SiGe [P3m1]
functional: PBEsol
mean atomic volume: 21.4 Å^3/atom

ordered In$_{0.625}$Al$_{0.375}$N [#12], ordered, space group C2/m, 58% unlike pairs
functional: PET-OMat-S (machine-learned potential)
mean atomic volume: 12.1 Å^3/atom

SrCu2Ga [R-3m], +1% uniaxial strain along [0001], other dimensions held
functional: WC
electronic density of states near the Fermi level (within about 0.2 eV): 0.478 states/eV per atom
average electron speed at the Fermi level: 6.370 10⁵ m/s

wurtzite InAs [#186]
functional: LDA
lowest zone-center optical phonon frequency (negative if imaginary): 37.40 1/cm